Simulation summary

Co2Pd in Immm by PW91 -> magnetic moment per atom 1.26 μ_B/atom
L12 MnPd3 by DFT-LDA -> magnetic moment per atom 1.12 μ_B/atom